TlBi3HfSi3O13 [P63], temperature: 300
functional: Boltzmann equation in PET-MAD, on a structure that the potential relaxed and DFT didn't
coherence (tunnelling) conductivity normalised to total κ_L at 300 K (BTE, MLIP force constants): 43.24 %
four-phonon scattering fraction for heat-carrying phonons at 300 K (BTE, MLIP): 10.9 %
mean free path above which phonons carry half of the heat at 300 K (Boltzmann transport, machine-learned potential): 5.5 nm
κ_L along a at 300 K (MLIP, BTE): 0.69 W/m-K
κ_L along b at 300 K (BTE, MLIP): 0.69 W/m-K
lattice thermal conductivity along the c axis at 300 K (BTE, MLIP): 1.66 W/m-K

gallium mononitride (GaN) [F-43m], temperature: 300, grain: 20
functional: Boltzmann equation in PET-MAD, on a structure that the potential relaxed and DFT didn't
coherence (tunnelling) conductivity normalised to total κ_L at 300 K (BTE, MLIP force constants): 1.00 %
four-phonon scattering fraction for heat-carrying phonons at 300 K (BTE, MLIP): 6.9 %
mean free path above which phonons carry half of the heat at 300 K (Boltzmann transport, machine-learned potential): 264.4 nm
κ_L along a at 300 K (MLIP, BTE): 219.97 W/m-K
κ_L along b at 300 K (BTE, MLIP): 219.97 W/m-K
lattice thermal conductivity along the c axis at 300 K (BTE, MLIP): 219.97 W/m-K
lab value: GaN (P63mc): thermal conductivity 2 W/(cm K) (single crystal, 1e+18 carriers per cm³, in the basal plane, 298 K, n-type, laser flash), thermal conductivity 2 W/(cm K) (single crystal, 1e+18 carriers per cm³, along c, 298 K, n-type, laser flash)

Ba2LaGaO5 [P21/c], temperature: 300
functional: Boltzmann equation in PET-MAD, on a structure that the potential relaxed and DFT didn't
coherence (tunnelling) conductivity normalised to total κ_L at 300 K (BTE, MLIP force constants): 35.48 %
four-phonon scattering fraction for heat-carrying phonons at 300 K (BTE, MLIP): 6.6 %
mean free path above which phonons carry half of the heat at 300 K (Boltzmann transport, machine-learned potential): 9.8 nm
κ_L along a at 300 K (MLIP, BTE): 1.19 W/m-K
κ_L along b at 300 K (BTE, MLIP): 1.27 W/m-K
lattice thermal conductivity along the c axis at 300 K (BTE, MLIP): 1.40 W/m-K

MgCoGaO4 [P4122], temperature: 300
functional: Boltzmann equation in PET-MAD, on a structure that the potential relaxed and DFT didn't
coherence (tunnelling) conductivity normalised to total κ_L at 300 K (BTE, MLIP force constants): 1.81 %
four-phonon scattering fraction for heat-carrying phonons at 300 K (BTE, MLIP): 2.0 %
mean free path above which phonons carry half of the heat at 300 K (Boltzmann transport, machine-learned potential): 181.0 nm
κ_L along a at 300 K (MLIP, BTE): 24.76 W/m-K
κ_L along b at 300 K (BTE, MLIP): 24.76 W/m-K
lattice thermal conductivity along the c axis at 300 K (BTE, MLIP): 30.36 W/m-K